Computed values

formula; case; theory; remark; ¹¹⁵In NQCC (C_Q) [MHz]; asymmetry parameter of the nuclear quadrupole interaction
amorphous In-Ga oxide (In:Ga = 2:1); "In atom (bonded to 6 O; 3.85 Å from the defect) at interstitial H (charge +1; as a hydroxyl; nearest metals Ga at 2.3 Å, In at 2.4 Å, Ga at 2.6 Å, In at 3.0 Å and In at 3.4 Å)"; r2SCAN meta-GGA; "such values missed their lab check, which had only other elements; a learned potential made the glass"; -158; 0.32
a-InGaO (In:Ga = 3:1); "In atom (neighbours O at 2.00, 2.04, 2.10 and 2.14 Å; nearest metal Ga at 3.25 Å; 2.12 Å from the defect) at an O vacancy (charge +2; the missing O was bonded to 3 In and 1 Ga; nearest metals In at 2.1 Å, In at 2.2 Å, In at 2.6 Å, Ga at 2.6 Å and In at 3.6 Å)"; HSE06 on r²SCAN geometries; "such values missed their lab check, which had only other elements; a learned potential made the glass"; -332; 0.48